Computed values

CrScAs<sub>2</sub> (R-3m)
functional: HSE06
mean density of states in a window of roughly ±0.2 eV centred on E<sub>F</sub>: 0.082 states/eV per atom
spin polarisation near the Fermi level: -24.28 %
max. atomic spin moment m<sub>s</sub>: 3.173 μB

CdBe<sub>2</sub>Se<sub>3</sub>(010) surface (Fdd2), 17.4 Å thick film
functional: HSE06
nearest-neighbor distance averaged over all atoms: 2.273 Å
slab thickness between the outermost nuclei: 15.73 Å
minimum atomic pair distance r<sub>min</sub>: 2.132 Å

LiH3NI (P21), neutral H vacancy (site 1 of 3), 24-atom cell
functional: r2SCAN+D3(BJ)-ATM
remark: doubtful: differences from other cells or methods may come from unequal k-meshes, smearings or other settings
max. atomic spin moment m<sub>s</sub>: 0.314 μB

ZrSc<sub>2</sub>N<sub>3</sub> (P-3m1)
functional: PET-MAD-S 1.6 (machine-learned potential)
G<sub>H</sub>: 162.8 GPa
polycrystalline Young's modulus (Hill): 387.7 GPa
c<sub>11</sub>: 421.4 GPa
c<sub>12</sub>: 98.88 GPa
c<sub>13</sub>: 105.5 GPa
c<sub>33</sub>: 420.3 GPa

AgPS(100) surface (Pnma), 17.7 Å thick film
functional: HISS
electron affinity χ: 4.13 eV

LiZn2GaSe4 (I-42m), Ti substituting for Ga, 1 in 4
functional: PBE0
calculated HOMO-LUMO energy gap ΔE<sub>HL</sub>: 2.693 eV
total spin moment m<sub>s</sub> of the cell: 1 μB
max. atomic spin moment m<sub>s</sub>: 0.881 μB

Au<sub>3</sub>Ni<sub>2</sub>Ti<sub>3</sub> (P-62m), Pt-on-Au substitution, on 1 of 9 sublattice sites
functional: SG4
mean density of states in a window of roughly ±0.4 eV centred on E<sub>F</sub>: 0.904 states/eV per atom

YCaTeSe(11-20) surface (R3m), 8.4 Å thick film
functional: LDA
mean density of states in a window of roughly ±0.2 eV centred on E<sub>F</sub>: 0.635 states/eV per atom

AlPd<sub>6</sub>La<sub>2</sub>, (10-10) thin film, thickness: approx. 10 Å, indexing: ordered cell, substitution: Y for outermost La
functional: mBEEF
electron work function: 3.66 eV

Nb<sub>3</sub>Se<sub>2</sub> (I4/mmm), 2D sheet, 3 layers thick
functional: r2SCAN+D3(BJ)
nearest-neighbor distance averaged over all atoms: 2.704 Å
thickness excluding van der Waals radii: 22.41 Å
mean layer spacing: 8.424 Å

Hg2SeTe (I-42d), (110) surface, 9.0 Å film
functional: WC
remark: doubtful: it includes the strain energy of another functional's geometry
surface energy γ: 0.25 J/m^2

NbCo3 (R-3m)
functional: PBEsol+DMFT
calculated energy gap: 0.00 eV